{"formula": "β-Ga2O3", "sg": "C2/m", "case": "In_Ga-Be_Ga associate, charge 0, spin 1/2, on the Ga site with 4 O at a mean 1.84 Å and the Ga site with 6 O at a mean 2.00 Å, about C1 symmetry, nucleus: O with 3 Ga at 1.83 to 1.95 Å, 2.96 Å from the atom with the most spin", "xc": "HSE06 hybrid DFT", "isotropic ¹⁷O HFCC [MHz]": -3.35, "A_dip(¹⁷O) (A∥ = A_iso + 2A_dip) [MHz]": -3.22, "¹⁷O C_Q [MHz]": 5.20, "EFG asymmetry parameter η": 0.40, "spin density integrated over the atom's Voronoi cell [electrons]": 0.016, "atomic s spin population ρ_s (PAW sphere) [electrons]": 0.001}
{"formula": "reaction 2 Ni(CH2CHCH2)Cp(g) + 7 Al(CH3)3(g) + 17/2 H2(g) → Ni2Al3(s) + 2 Al(CH2CHCH2)(CH3)2(g) + 2 AlCp(g) + 17 CH4(g)", "xc": "CCSD(T) with measured sublimation enthalpies and rev-vdW-DF2's formation energy of the solid", "reaction enthalpy at 298 K [eV]": -11.64}
{"formula": "bare (100) face of TiN", "case": "surface Ti atom (bonded to 5 N, and to N of the adsorbate; 0.1 Å above the adsorbate-free surface's top heavy atom; one of 4 alike) beside the adsorbed product of the step Hf(NMe2)3* → Hf(NMe2)2* + NMe2* (earlier: Hf(NMe2)4 dissociates at its bond to NMe2), coverage 0.86 per nm²", "xc": "r2SCAN on r2SCAN+rVV10 geometries", "remark": "the program warned about the relaxation's electronic state; the product may have lower forms", "ground-state QTAIM charge of Ti [e]": 1.76, "Bader charge on core-ionised Ti, counting the hole's positive charge [e]": 1.38, "difference between the highest and lowest initial-state Ti 2p3/2 shifts of like atoms [eV]": 0.35}
{"formula": "transition state of the gas-phase oxidative addition WCp2 + GeH4 → WH(GeH3)Cp2", "case": "triplet path", "xc": "ωB97X-D3(BJ)", "imaginary-mode wavenumber (magnitude) [1/cm]": 129, "net charge of the first reactant fragment from Hirshfeld population analysis [e]": 0.17, "net spin population on the first reactant fragment": 1.81}
{"formula": "Ga3AlP4", "sg": "P-43m", "case": "Cl on P's site, an ordered alloy, in the growth that favours it most, with chemical potentials relative to the elements of -2.23 eV for Cl and -1.05 eV for P", "xc": "r2SCAN with HSE06 band edges", "remark": "not checked against measurements", "defect formation energy of the +2 charge state for E_F at the valence band edge [eV]": -0.04, "defect formation energy of the 0 charge state for E_F at the valence band edge [eV]": 3.20}
{"formula": "C on Si's site near the interface of Al2O3 on 4H-SiC(0001)", "case": "4.2 Å into the 4H-SiC from interface 1, the Si face, (0001), of 4H-SiC against Al2O3, at a site bonded to 4 C", "xc": "TASK", "remark": "one site in one model; shallow levels aren't counted", "q (stable for all E_F in the 4H-SiC gap) [e]": 0.00}
{"formula": "sublimation of CdBr2", "case": "layered structure, space group P63mc, 2 formula units per primitive cell", "xc": "rev-vdW-DF2", "remark": "this method missed its lab check on differences between like compounds; probably too high, as the crystal has no thermal expansion or disorder", "subl. entropy (298 K, 1 bar) [J/(mol K)]": 169}
{"formula": "Ru(10-10) with 6.5 Cl/nm² on the terrace", "case": "etch step *RuO2Cl + *Cl → RuO2Cl2(g) (the Ru is an adatom, and takes Cl from the terrace), 0.92 nm² cell", "xc": "transition-state theory on rev-vdW-DF2//r2SCAN+rVV10", "remark": "not checked against measurements; a higher saddle may lie on the way; its electronic state is in doubt; r2SCAN+rVV10's magnetism here may be an artefact; the products lie above the transition state; the saddle may be that of another motion", "log10 of the rate coefficient for barrier crossing in s⁻¹ at 25 °C": -0.3, "log10 of the rate coefficient for barrier crossing in s⁻¹ at 250 °C": 5.3, "log10 of the rate coefficient for barrier crossing in s⁻¹ at 600 °C": 8.2}
{"formula": "cubic InP", "sg": "F-43m", "case": "PKA on the In sublattice, bonded to 4 P, 144-atom cell at 0 K, kicked along [0.27 -0.77 1], 48° from pointing at a bonded neighbour, on a line that passes 1.0 Å from the In atom 4.0 Å ahead, one trajectory after a recoil of 15.7 eV", "xc": "r2SCAN meta-GGA", "remark": "not checked against measurements", "maximum potential energy along the trajectory relative to the perfect crystal [eV]": 12.05}
{"formula": "Ag in place of one Si atom 2.8 Å below the Si/Ti-terminated C54-TiSi2(131) surface", "case": "axes a < b < c", "xc": "RPBE on rescaled rev-vdW-DF2 geometries", "remark": "the same calculation in rev-vdW-DF2 missed its lab check on pure metals", "substitutional energy of Ag at the Si site (μ_Ag and μ_Si from the pure solids) [eV]": 2.09, "segregation energy ΔE_seg referenced to a like site 4.6 Å beneath the surface (negative values favour this site) [eV]": -0.19}
{"formula": "amorphous oxide with a metal composition of In:Ga:Zn = 2:1:1", "case": "O atom (bonded to 4 In; 3.11 Å from the defect) at an O vacancy with one H 2.6 Å away (charge -1; as H on metal; the missing O was bonded to 3 In; the metals nearest to the vacant site are In at 1.7 Å, In at 1.8 Å, In at 2.3 Å, In at 3.1 Å and Ga at 3.4 Å)", "xc": "HSE06 on r2SCAN geometries", "remark": "such values missed their lab check; a learned potential made the glass; it may ionize in a larger cell; metals trap two of the electrons, and in HSE06 such forms are almost never as stable as charge +1", "electric quadrupole coupling constant C_Q of the O-17 nucleus [MHz]": 2.99}
{"formula": "single adatom of Cr at a step of type A (square microfacet) on Cu(111)", "xc": "transition-state theory on RPBE with r2SCAN+rVV10's prefactor", "remark": "the same calculation in r2SCAN+rVV10 missed its lab check on barriers", "single-path hop rate of a step-attached adatom along the step foot at 25 °C [s⁻¹]": 1.2e+09, "single-path hop rate of a step-attached adatom along the step foot at 100 °C [s⁻¹]": 5.9e+09, "single-path hop rate of a step-attached adatom along the step foot at 250 °C [s⁻¹]": 3.5e+10, "single-path hop rate of a step-attached adatom along the step foot at 400 °C [s⁻¹]": 9.5e+10}
{"formula": "amorphous In-Ga-Zn oxide (In:Ga:Zn = 1:4:1)", "case": "O atom (bonded to 3 Ga at 1.82 to 2.01 Å), defect-free, quenched sample 7", "xc": "r2SCAN with semicore states", "remark": "such values missed their lab check; a learned potential made the glass", "electric quadrupole coupling constant C_Q of the O-17 nucleus [MHz]": 4.99}
{"formula": "missing germanium atom near the interface of pseudomorphic Si0.5Ge0.5 on Si(001)", "case": "2.1 Å into the Si0.5Ge0.5 from interface 1, at a site bonded to 4 Si, Fermi level at the VBM of Si0.5Ge0.5, against Ge", "xc": "HISS", "remark": "one site in one model; a nearby site is lower; a lower state of another sort isn't counted; not checked against measurements", "formation energy of the 0 charge state [eV]": 4.30, "formation energy of the -1 charge state [eV]": 4.81}
{"formula": "B-doped Si3Ge (P-4m2, 1.04% of Si sites substituted, 3.8×10²⁰ cm⁻³)", "case": "ordered alloy, periodic array of neutral dopants, site beside 4 Si, at the undoped r2SCAN lattice, site symmetry -42m, no spin-orbit coupling", "xc": "HSE06 on r2SCAN geometries", "remark": "not checked against measurements; another form is close in energy, and other methods may prefer it", "E_VBM − E_F (pristine host, rigid bands, equal hole concentration) [eV]": 0.180, "density of states at E_F with the host bands unperturbed and E_F shifted to give the same hole concentration [per eV per cm³]": 3.4e+21}
{"formula": "ZrSiO4", "sg": "I41/amd", "case": "vacancy of O next to a vacancy of Si, charge -3, spin 1/2, about Cs symmetry, nucleus: Zr with 7 O at 2.14 to 2.30 Å, with the most spin", "xc": "PBEsol on HSE06 geometries", "spin density integrated over the atom's Voronoi cell [electrons]": 0.459}